Calculated properties

Compound  Symmetry  System  Theory  Remark  Result
monoclinic Al₈Mo₃  C2/m  Mo–vacancy pair on the Al sublattice, β = 101°  RPBE  the same calculation in r2SCAN missed its lab check on diffusion in compounds; a lower path may exist  migration barrier along the a axis 2.31 eV; total activation enthalpy of diffusion along [100], ΔH_f + ΔH_m, at stoichiometry and 300 °C 4.66 eV; a-direction migration barrier E_m (reference: lowest metastable intermediate on the path) 1.86 eV; E_m along b 1.72 eV; activation energy Q for diffusion ∥ b, defect formation energy plus migration barrier, stoichiometric compound at 300 °C 4.06 eV; E_m (∥ b) from the lowest metastable minimum on the path 1.33 eV
decomposition of adsorbed SiH₂N(C(CH₃)(NCH₃))(CH₃) to adsorbed N,N'-dimethylacetamidinate and adsorbed SiH₂ over Si-terminated NiSi₂(111)  -  Me-amd: N,N'-dimethylacetamidinate  RPBE//rev-vdW-DF2  -  E_TS − E_IS, with the adsorbed reactant as initial state 0.68 eV
orthorhombic Hf0.5Zr0.5O2 between TiN(111) electrodes  -  Hf atom (bonded to 7 O at 2.02 to 2.26 Å; 5.1 Å into the orthorhombic Hf0.5Zr0.5O2 from the electrode's outer plane that the polarization points towards) in a stack  r2SCAN  one small model of the interface; the stack's own moments are left out  ground-state net Bader charge on the hafnium atom 2.64 e
gaseous (tert-butyl)phosphine (PH2(tBu))  -  C atom (bonded to 3 H and C; one of 3 alike), molecule in isolation  r2SCAN ΔSCF on r2SCAN+rVV10 geometries  -  C 1s BE (vs. E_vac, one-point calibration to experiment) 290.52 eV; C 1s core-level shift with respect to C bound to 4 H atoms in gaseous CH₄ -0.32 eV; initial-state contribution to the carbon 1s chemical shift from carbon with 4 bonded hydrogen neighbours in CH₄ vapour 0.45 eV; final-state component ΔE_final of the C 1s shift from C bonded to 4 H in CH₄ gas -0.77 eV
neutral C atom interacting with a neutral Mg atom in vacuum  -  lowest-energy electronic solution found, vs. two non-interacting atoms  scalar-relativistic PBE0  not checked against measurements  V(r = 0.7 Å) 76.50 eV; V(r = 0.8 Å) 49.65 eV; V(r = 0.9 Å) 33.78 eV; V(r = 1 Å) 23.73 eV; V(r = 1.1 Å) 16.74 eV; V(r = 1.2 Å) 11.42 eV
Si-Si oxidation step for Si in HCl/H₂O₂/H2O solution (cluster model: Si(SiH₃)F₂-SiH₃)  -  microsolvated by 3 additional waters, 1 M etchant with its components preassociated, oxidation via a stepwise route  ωB97M-V/SMD//B3LYP-D4  this method missed its lab check; in ωB97M-V/SMD it lies below a neighboring minimum, so is no barrier from that side  Gibbs free energy of the first transition state (Si-O bond formation and H transfer) relative to the separated reactants at 25 °C 50.0 kJ/mol
clean Ru(0001)  -  methoxo(methyl)bis(methylcyclopentadienyl)hafnium adsorbed on a full inhibitor layer of 3-hexyne (bound by hexyne → C6H9* + ½ H2; 3.2 per nm²), less one molecule per cell,, 1.57 nm² periodic slab, gas held at 10 Pa  transition-state theory on rev-vdW-DF2//r2SCAN+rVV10  not checked against measurements; with estimated vibrations  log10 of the fractional coverage of physisorbed or chemisorbed intact molecules in equilibrium with the gas at 250 °C, not counting reactions -10.8
amorphous InGaZnO₄ with one added Li atom  -  E_F = E_CBM − E_g/2  r2SCAN  not checked against measurements; a learned potential made the glass  most stable charge state 1 e
alpha-quartz silica  -  complex formed by a Mg substitutional on Si and F in an interstitial position (Mg(Si)–Fᵢ), charge -2, spin 1/2, about C1 symmetry, nucleus: Si with 4 O at 1.64 to 1.69 Å and 1 F at 1.77 Å, 1.67 Å from the atom with the most spin  PBEsol on HSE06 geometries  the isotropic part lacks core polarization  ²⁹Si a_iso 35.3 MHz; anisotropic part b of the silicon-29 hyperfine interaction (where A∥ = a + 2b) -0.82 MHz
first intermediate in the aqueous cleavage of the Si-O bond of Si(OSiH3)(OH)2-OSiH3 (a cluster model of SiO2) by H2O2 (keeping its O-O bond)  -  3 further explicit waters, etchant at 1 mol/L, associative path; at this point: adduct  B3LYP-D4/C-PCM  -  d(Si–O) for the bond to the leaving group 1.719 angstrom
[MnF₂(H₂O)₄]⁺/⁰ couple in water  -  -  ωB97M-V/SMD//B3LYP-D4 with 12 explicit outer waters  the method's mean absolute error on like measurements is 0.19 V  standard reduction potential E° versus the standard hydrogen electrode 1.03 V
gas-phase reaction CH2CHCHCHCCH → CH2CHCCCCH + H2  -  -  CCSD(T)//PBE0-D3(BJ)  not checked against measurements  reaction enthalpy Δ_rH at T = 298 K 172.4 kJ/mol